Relaxed structures from a DFT study of atomic H adsorbed on Ni/Si-terminated NiSi(111) precovered with 6.0 I per nm²

They can include metastable forms and reference structures, such as a clean host or a free molecule. Learned potentials proposed many of the starting structures, and made any amorphous part.

A slab (HI7Ni42Si48), relaxed in rev-vdW-DF2 with the first 51 atoms held:
98
Lattice="12.2077 0 0 -3.6401 9.4845 0 0 0 25" pbc="T T F"
Si 10.925 0.632 6
Si 5.643 3.794 6
Si 0.36 6.955 6
Ni 10.224 2.833 6.214
Ni 4.942 5.995 6.214
Ni -0.341 9.156 6.214
Si 5.426 0.475 6.349
Si 0.144 3.637 6.349
Si 7.069 6.798 6.349
Si 1.746 1.488 6.425
Si 8.671 4.65 6.425
Si 3.389 7.811 6.425
Ni 3.874 2.291 6.56
Ni -1.409 5.453 6.56
Ni 5.516 8.614 6.56
Si 8.455 1.331 6.774
Si 3.172 4.492 6.774
Si -2.11 7.654 6.774
Ni 6.365 2.25 7.511
Ni 1.083 5.412 7.511
Ni 8.008 8.573 7.511
Ni -0.119 1.743 7.78
Ni 6.806 4.905 7.78
Ni 1.523 8.066 7.78
Si 9.998 2.662 8.517
Si 4.716 5.824 8.517
Si -0.567 8.985 8.517
Ni 2.372 1.702 8.731
Ni 9.297 4.863 8.731
Ni 4.015 8.025 8.731
Si 6.102 0.357 8.942
Si 4.499 2.505 8.866
Si 0.82 3.518 8.942
Si -0.783 5.667 8.866
Si 7.745 6.68 8.942
Si 6.142 8.828 8.866
Ni 8.229 1.16 9.077
Ni 2.947 4.321 9.077
Ni -2.336 7.483 9.077
Si 0.603 0.2 9.291
Si 7.528 3.361 9.291
Si 2.246 6.522 9.291
Ni 10.721 1.119 10.028
Ni 5.438 4.28 10.028
Ni 0.156 7.441 10.028
Ni 4.236 0.612 10.296
Ni -1.046 3.773 10.296
Ni 5.879 6.934 10.296
Si 2.147 1.531 11.033
Si 9.072 4.692 11.033
Si 3.789 7.854 11.033
Ni 6.695 0.559 11.246
Ni 1.435 3.752 11.194
Ni 8.36 6.913 11.272
Si 8.854 1.384 11.409
Si 5.162 2.385 11.44
Si 3.572 4.54 11.399
Si -0.131 5.553 11.445
Si -1.708 7.725 11.391
Si 6.794 8.725 11.384
Ni 7.323 3.147 11.517
Ni 0.374 0.052 11.625
Ni 2.024 6.323 11.561
Si -0.304 2.252 11.782
Si 6.613 5.373 11.826
Si 1.273 8.551 11.826
Ni 2.815 0.009 12.665
Ni 9.736 3.107 12.74
Ni 4.444 6.311 12.658
Ni 3.283 2.663 12.838
Ni -2.006 5.783 12.842
Ni 4.909 8.989 12.761
Si 1.247 3.465 13.538
Si 6.554 0.333 13.644
Ni 5.796 2.575 13.613
Ni 0.493 5.729 13.621
Si 8.159 6.613 13.643
Ni 7.335 8.772 13.57
Si 7.835 3.451 13.841
Si 2.592 6.787 13.856
Ni -0.479 1.83 13.95
Si 4.289 4.345 13.984
Si -1.126 7.522 14.017
Si -2.766 9.314 14.016
Si 9.546 1.086 14.108
Ni 6.389 5.162 14.078
Ni 1.046 8.36 14.082
Si 4.18 1.124 14.304
Si -1.077 4.148 14.282
Si 5.672 7.409 14.312
H 5.151 7.661 15.688
I 2.952 5.296 16.138
I 0.594 1.099 16.27
I -0.01 7.756 16.423
I 8.558 1.077 16.476
I 6.928 5.332 16.583
I 4.466 1.909 16.703
I -1.5 4.305 16.729

A slab (HI7Ni42Si48), relaxed in rev-vdW-DF2 with the first 51 atoms held:
98
Lattice="12.2077 0 0 -3.6401 9.4845 0 0 0 25" pbc="T T F"
Si 10.925 0.632 6
Si 5.643 3.794 6
Si 0.36 6.955 6
Ni 10.224 2.833 6.214
Ni 4.942 5.995 6.214
Ni -0.341 9.156 6.214
Si 5.426 0.475 6.349
Si 0.144 3.637 6.349
Si 7.069 6.798 6.349
Si 1.746 1.488 6.425
Si 8.671 4.65 6.425
Si 3.389 7.811 6.425
Ni 3.874 2.291 6.56
Ni -1.409 5.453 6.56
Ni 5.516 8.614 6.56
Si 8.455 1.331 6.774
Si 3.172 4.492 6.774
Si -2.11 7.654 6.774
Ni 6.365 2.25 7.511
Ni 1.083 5.412 7.511
Ni 8.008 8.573 7.511
Ni -0.119 1.743 7.78
Ni 6.806 4.905 7.78
Ni 1.523 8.066 7.78
Si 9.998 2.662 8.517
Si 4.716 5.824 8.517
Si -0.567 8.985 8.517
Ni 2.372 1.702 8.731
Ni 9.297 4.863 8.731
Ni 4.015 8.025 8.731
Si 6.102 0.357 8.942
Si 4.499 2.505 8.866
Si 0.82 3.518 8.942
Si -0.783 5.667 8.866
Si 7.745 6.68 8.942
Si 6.142 8.828 8.866
Ni 8.229 1.16 9.077
Ni 2.947 4.321 9.077
Ni -2.336 7.483 9.077
Si 0.603 0.2 9.291
Si 7.528 3.361 9.291
Si 2.246 6.522 9.291
Ni 10.721 1.119 10.028
Ni 5.438 4.28 10.028
Ni 0.156 7.441 10.028
Ni 4.236 0.612 10.296
Ni -1.046 3.773 10.296
Ni 5.879 6.934 10.296
Si 2.147 1.531 11.033
Si 9.072 4.692 11.033
Si 3.789 7.854 11.033
Ni 1.426 3.719 11.202
Ni 8.379 6.895 11.18
Ni 6.673 0.564 11.322
Si 8.83 1.351 11.402
Si 5.169 2.39 11.401
Si 3.554 4.513 11.382
Si -1.697 7.714 11.357
Si -0.124 5.542 11.484
Si 6.8 8.706 11.523
Ni 7.312 3.202 11.63
Ni 2.013 6.304 11.569
Ni -3.277 9.478 11.613
Si 6.635 5.401 11.736
Si -0.321 2.222 11.791
Si 1.292 8.525 11.808
Ni 2.842 0.012 12.593
Ni 9.762 3.15 12.585
Ni 4.463 6.26 12.612
Ni 3.301 2.632 12.799
Ni -2.018 5.834 12.841
Ni 4.872 8.927 12.848
Si 8.156 6.676 13.515
Ni 5.752 2.413 13.599
Si 1.285 3.465 13.572
Ni 0.493 5.741 13.712
Si 2.638 6.735 13.847
Ni 7.345 8.867 13.828
Si 4.367 4.279 13.931
Ni 6.532 4.993 13.908
Si 0.94 0.204 13.992
Si 9.479 1.205 13.966
Ni -0.529 1.938 13.992
Si 7.858 2.971 14.03
Si -1.279 7.659 13.951
Ni 1.008 8.254 14.03
Si 6.592 0.212 14.12
Si -1.087 4.184 14.141
Si 5.736 7.252 14.249
Si 4.109 1.022 14.292
H 5.353 7.221 15.69
I 3.279 5.182 16.199
I 0.017 7.116 16.209
I 7.464 4.367 16.273
I 8.031 8.577 16.395
I -1.021 3.078 16.471
I 7.251 0.123 16.636
I 3.206 1.407 16.614

A slab (HI7Ni42Si48), relaxed in rev-vdW-DF2 with the first 51 atoms held:
98
Lattice="12.2077 0 0 -3.6401 9.4845 0 0 0 25" pbc="T T F"
Si 10.925 0.632 6
Si 5.643 3.794 6
Si 0.36 6.955 6
Ni 10.224 2.833 6.214
Ni 4.942 5.995 6.214
Ni -0.341 9.156 6.214
Si 5.426 0.475 6.349
Si 0.144 3.637 6.349
Si 7.069 6.798 6.349
Si 1.746 1.488 6.425
Si 8.671 4.65 6.425
Si 3.389 7.811 6.425
Ni 3.874 2.291 6.56
Ni -1.409 5.453 6.56
Ni 5.516 8.614 6.56
Si 8.455 1.331 6.774
Si 3.172 4.492 6.774
Si -2.11 7.654 6.774
Ni 6.365 2.25 7.511
Ni 1.083 5.412 7.511
Ni 8.008 8.573 7.511
Ni -0.119 1.743 7.78
Ni 6.806 4.905 7.78
Ni 1.523 8.066 7.78
Si 9.998 2.662 8.517
Si 4.716 5.824 8.517
Si -0.567 8.985 8.517
Ni 2.372 1.702 8.731
Ni 9.297 4.863 8.731
Ni 4.015 8.025 8.731
Si 6.102 0.357 8.942
Si 4.499 2.505 8.866
Si 0.82 3.518 8.942
Si -0.783 5.667 8.866
Si 7.745 6.68 8.942
Si 6.142 8.828 8.866
Ni 8.229 1.16 9.077
Ni 2.947 4.321 9.077
Ni -2.336 7.483 9.077
Si 0.603 0.2 9.291
Si 7.528 3.361 9.291
Si 2.246 6.522 9.291
Ni 10.721 1.119 10.028
Ni 5.438 4.28 10.028
Ni 0.156 7.441 10.028
Ni 4.236 0.612 10.296
Ni -1.046 3.773 10.296
Ni 5.879 6.934 10.296
Si 2.147 1.531 11.033
Si 9.072 4.692 11.033
Si 3.789 7.854 11.033
Ni 6.695 0.559 11.246
Ni 1.435 3.752 11.193
Ni 8.361 6.912 11.271
Si 8.854 1.384 11.409
Si 5.162 2.384 11.44
Si 3.572 4.54 11.399
Si -0.13 5.552 11.445
Si -1.708 7.724 11.391
Si 6.795 8.724 11.384
Ni 7.323 3.147 11.516
Ni 0.374 0.052 11.626
Ni 2.025 6.323 11.561
Si -0.304 2.252 11.781
Si 6.613 5.373 11.825
Si 1.274 8.551 11.825
Ni 2.815 0.009 12.664
Ni 9.736 3.107 12.74
Ni 4.445 6.311 12.657
Ni 3.283 2.663 12.838
Ni -2.006 5.783 12.842
Ni 4.909 8.989 12.761
Si 1.247 3.466 13.537
Si 6.554 0.333 13.645
Ni 5.796 2.575 13.613
Ni 0.493 5.73 13.622
Si 8.16 6.614 13.644
Ni 7.335 8.773 13.571
Si 7.835 3.453 13.84
Ni -0.478 1.83 13.95
Si 2.592 6.788 13.855
Si 4.29 4.345 13.983
Si -1.125 7.522 14.018
Si -2.765 9.313 14.016
Si 9.547 1.086 14.107
Ni 6.388 5.163 14.076
Ni 1.046 8.361 14.082
Si 4.179 1.123 14.304
Si -1.076 4.148 14.283
Si 5.673 7.409 14.312
H 5.152 7.659 15.688
I 2.955 5.298 16.137
I 0.597 1.1 16.269
I -0.009 7.758 16.424
I 8.558 1.08 16.475
I 6.941 5.341 16.577
I 4.47 1.912 16.701
I -1.491 4.304 16.731

A slab (HI7Ni42Si48), relaxed in rev-vdW-DF2 with the first 51 atoms held:
98
Lattice="12.2077 0 0 -3.6401 9.4845 0 0 0 25" pbc="T T F"
Si 10.925 0.632 6
Si 5.643 3.794 6
Si 0.36 6.955 6
Ni 10.224 2.833 6.214
Ni 4.942 5.995 6.214
Ni -0.341 9.156 6.214
Si 5.426 0.475 6.349
Si 0.144 3.637 6.349
Si 7.069 6.798 6.349
Si 1.746 1.488 6.425
Si 8.671 4.65 6.425
Si 3.389 7.811 6.425
Ni 3.874 2.291 6.56
Ni -1.409 5.453 6.56
Ni 5.516 8.614 6.56
Si 8.455 1.331 6.774
Si 3.172 4.492 6.774
Si -2.11 7.654 6.774
Ni 6.365 2.25 7.511
Ni 1.083 5.412 7.511
Ni 8.008 8.573 7.511
Ni -0.119 1.743 7.78
Ni 6.806 4.905 7.78
Ni 1.523 8.066 7.78
Si 9.998 2.662 8.517
Si 4.716 5.824 8.517
Si -0.567 8.985 8.517
Ni 2.372 1.702 8.731
Ni 9.297 4.863 8.731
Ni 4.015 8.025 8.731
Si 6.102 0.357 8.942
Si 4.499 2.505 8.866
Si 0.82 3.518 8.942
Si -0.783 5.667 8.866
Si 7.745 6.68 8.942
Si 6.142 8.828 8.866
Ni 8.229 1.16 9.077
Ni 2.947 4.321 9.077
Ni -2.336 7.483 9.077
Si 0.603 0.2 9.291
Si 7.528 3.361 9.291
Si 2.246 6.522 9.291
Ni 10.721 1.119 10.028
Ni 5.438 4.28 10.028
Ni 0.156 7.441 10.028
Ni 4.236 0.612 10.296
Ni -1.046 3.773 10.296
Ni 5.879 6.934 10.296
Si 2.147 1.531 11.033
Si 9.072 4.692 11.033
Si 3.789 7.854 11.033
Ni 6.716 0.577 11.22
Ni 1.447 3.745 11.188
Ni 8.351 6.903 11.274
Si 8.864 1.394 11.406
Si 5.16 2.389 11.41
Si 3.588 4.533 11.413
Si -1.717 7.71 11.409
Si 6.807 8.724 11.398
Ni 7.319 3.147 11.531
Si -0.11 5.548 11.462
Ni 2.041 6.308 11.535
Ni 0.379 0.053 11.65
Si -0.29 2.256 11.772
Si 6.581 5.362 11.838
Si 1.325 8.537 11.81
Ni 2.852 0.016 12.598
Ni 9.73 3.138 12.74
Ni 4.432 6.274 12.703
Ni 3.293 2.666 12.816
Ni 4.937 8.963 12.774
Ni -1.981 5.76 12.854
Si 6.571 0.292 13.574
Ni 5.784 2.534 13.593
Si 1.327 3.55 13.557
Si 8.012 6.612 13.59
Ni 7.342 8.761 13.641
Ni 0.488 5.745 13.664
Si 7.811 3.426 13.924
Si 2.554 6.619 13.878
Si 9.624 1.125 13.966
Ni -0.393 1.838 13.957
Si -0.998 7.564 13.959
Ni 1.119 8.316 14.046
Si -2.716 9.244 14.039
Ni 6.327 5.132 14.096
Si 4.201 1.066 14.173
Si 4.223 4.257 14.184
H 9.338 5.979 14.246
Si -0.996 4.11 14.278
Si 5.593 7.411 14.362
I 8.545 1.902 16.23
I 0.455 1.049 16.309
I 7.2 5.357 16.516
I 0.636 9.474 16.51
I 3.283 4.102 16.553
I 4.435 7.807 16.573
I -1.026 4.802 16.697

A slab (I7Ni42Si48), relaxed in rev-vdW-DF2 with the first 51 atoms held:
97
Lattice="12.2077 0 0 -3.6401 9.4845 0 0 0 25" pbc="T T F"
Si 10.925 0.632 6
Si 5.643 3.794 6
Si 0.36 6.955 6
Ni 10.224 2.833 6.214
Ni 4.942 5.995 6.214
Ni -0.341 9.156 6.214
Si 5.426 0.475 6.349
Si 0.144 3.637 6.349
Si 7.069 6.798 6.349
Si 1.746 1.488 6.425
Si 8.671 4.65 6.425
Si 3.389 7.811 6.425
Ni 3.874 2.291 6.56
Ni -1.409 5.453 6.56
Ni 5.516 8.614 6.56
Si 8.455 1.331 6.774
Si 3.172 4.492 6.774
Si -2.11 7.654 6.774
Ni 6.365 2.25 7.511
Ni 1.083 5.412 7.511
Ni 8.008 8.573 7.511
Ni -0.119 1.743 7.78
Ni 6.806 4.905 7.78
Ni 1.523 8.066 7.78
Si 9.998 2.662 8.517
Si 4.716 5.824 8.517
Si -0.567 8.985 8.517
Ni 2.372 1.702 8.731
Ni 9.297 4.863 8.731
Ni 4.015 8.025 8.731
Si 6.102 0.357 8.942
Si 4.499 2.505 8.866
Si 0.82 3.518 8.942
Si -0.783 5.667 8.866
Si 7.745 6.68 8.942
Si 6.142 8.828 8.866
Ni 8.229 1.16 9.077
Ni 2.947 4.321 9.077
Ni -2.336 7.483 9.077
Si 0.603 0.2 9.291
Si 7.528 3.361 9.291
Si 2.246 6.522 9.291
Ni 10.721 1.119 10.028
Ni 5.438 4.28 10.028
Ni 0.156 7.441 10.028
Ni 4.236 0.612 10.296
Ni -1.046 3.773 10.296
Ni 5.879 6.934 10.296
Si 2.147 1.531 11.033
Si 9.072 4.692 11.033
Si 3.789 7.854 11.033
Ni 1.431 3.751 11.195
Ni 8.367 6.906 11.247
Ni 6.696 0.552 11.251
Si 8.85 1.37 11.408
Si 3.57 4.532 11.397
Si -0.124 5.556 11.434
Si -1.7 7.74 11.383
Si 6.795 8.724 11.39
Si 5.169 2.383 11.454
Ni 7.327 3.152 11.531
Ni 0.38 0.045 11.599
Ni 2.028 6.32 11.564
Si -0.307 2.244 11.789
Si 6.606 5.368 11.816
Si 1.276 8.552 11.831
Ni 2.824 0.027 12.674
Ni 9.736 3.114 12.697
Ni 4.435 6.304 12.671
Ni 3.277 2.656 12.839
Ni -1.991 5.798 12.807
Ni 4.908 8.997 12.822
Si 1.224 3.453 13.533
Ni 5.804 2.6 13.634
Ni 0.476 5.717 13.625
Si 8.204 6.619 13.587
Ni 7.375 8.831 13.568
Si 6.544 0.36 13.656
Si 7.858 3.457 13.87
Si 2.564 6.779 13.85
Ni -0.51 1.869 13.977
Si 4.276 4.326 13.977
Si -1.133 7.544 14.001
Si -2.737 9.405 14.008
Si 9.521 1.125 14.139
Ni 6.395 5.151 14.07
Ni 1.046 8.374 14.097
Si 5.826 7.378 14.175
Si 4.192 1.147 14.332
Si -1.138 4.171 14.277
I 2.781 5.153 16.096
I 0.544 1.179 16.303
I -0.044 7.711 16.42
I 8.571 0.91 16.519
I 6.235 6.447 16.535
I 10.26 4.407 16.649
I 4.445 1.862 16.766
